Computed values

Within r2SCAN+rVV10 shifted to the HSE06 gap, orthorhombic ThS3 (Cmcm, no. 63) is found to have a theoretical absorption onset relative to the band gap of 0.63 eV, an absorption threshold for vertical transitions at α = 10 μm⁻¹ of 3.79 eV, a linear absorption coefficient (direct transitions, 589 nm) of 0.00 per μm and an ideal solar conversion efficiency of a 0.5 micron thick PV cell without phonon-assisted absorption of 3.1 %.
Within DFT-r2SCAN, orthorhombic CaNiSn3 (Cmmm, no. 65) is found to have an average volume per atom of 23.9 Å3/atom.
tetragonal Ba8Bi5I (I-4, no. 82) was studied in r2SCAN+rVV10, where its main component Vzz of the EFG tensor at I equals 2.17 ×10²¹ V/m², its I quadrupolar asymmetry parameter ηQ equals 0.00, its magnitude of the I quadrupole coupling constant equals 36.1 MHz and its highest pure quadrupole resonance frequency of iodine equals 10.8 MHz.
Within DFT-r2SCAN, BaZrV2O8 (C2/m) is found to have an O 2p PDOS per atom integrated over occupied states of 4.9 and an occupied O 2p band centre relative to the VBM of -1.80 eV.
Within DFT-r2SCAN, tetragonal CoNi9Pt2 (P4/mmm, no. 123) is found to have a density of states at the Fermi level with spin-orbit coupling of 1.18 per eV per atom and a spin-orbit-corrected cohesive energy E_coh of 4.72 eV atom⁻¹.
Sr3Ga2GeSi (Imm2) was studied in DFT-r2SCAN, where its daylight transmittance of a 10 nm film equals 28 %, its energy width ΔE of the hyperbolic window equals 0.49 eV and its mean imaginary part of the interband dielectric function from 800 to 2500 nm equals 7.8.
Within DFT-r2SCAN, tetragonal Cr2CoIr (P4/mmm, no. 123) is found to have a theoretical energy band gap of 0.00 eV.
Within r2SCAN+rVV10, rhombohedral Fr4ZnSb2 (R-3m, no. 166) is found to have a ΔEf of -0.53 eV atom⁻¹.
orthorhombic Y6Cu8P8O3 (C222, no. 21) was studied in DFT-r2SCAN, where its average volume per atom equals 15.4 Å3/atom.
orthorhombic Ti2PtAl (Immm, no. 71) was studied in DFT-r2SCAN, where its main component Vzz of the EFG tensor at Ti equals -1.08 ×10²¹ V/m², its Ti quadrupolar asymmetry parameter ηQ equals 0.27, its magnitude of the Ti quadrupole coupling constant equals 6.44 MHz, its highest pure quadrupole resonance frequency of titanium equals 1.37 MHz, its main component Vzz of the EFG tensor at Al equals -2.28 ×10²¹ V/m² and its Al quadrupolar asymmetry parameter ηQ equals 0.50.
Within r2SCAN+rVV10, monoclinic C10H4I2 (P2_1/c, no. 14) is found to have an electron effective mass for density of states calculations of 3.8 m_0, a conduction band effective density of states Nc at 300 K of 1.9e+20 cm⁻³, a spacing of the two lowest CBs of 0.00 eV, a mh* of 5.8 m_0, a DOS effective mass m*_DOS (holes) of 9.0 m_0 and a NV (300 K) of 6.8e+20 cm⁻³.
orthorhombic LiMgAsO4 (Cmcm, no. 63) was studied in DFT-r2SCAN, where its average volume per atom equals 10.5 Å3/atom.
tetragonal Ir2ZnSn (I4/mmm, no. 139) was studied in DFT-r2SCAN, where its ΔEf equals -0.18 eV atom⁻¹.
LaScTe2 (R3m) was studied in r2SCAN+rVV10, where its plasma energy ħω_p equals 1.79 eV, its root-mean-square Fermi velocity equals 2.84 ×10⁵ m/s, its ρ·λ equals 47.4 ×10⁻¹⁶ Ω m², its minimum plasma energy ħω_p equals 1.59 eV, its largest principal plasma frequency equals 1.88 eV and its ρλ product along the best axis equals 45.8 ×10⁻¹⁶ Ω m².
Sr2AcSbO6 (P21/c) was studied in DFT-HSE06, where its theoretical minimum vertical gap between the valence and conduction bands equals 5.43 eV, its theoretical fundamental gap including spin–orbit effects equals 4.90 eV and its theoretical smallest same-k valence-to-conduction gap with SOC equals 5.43 eV.
Within DFT-r2SCAN, tetragonal YSc2AgC (P4/mmm, no. 123) is found to have a compression modulus of 93 GPa.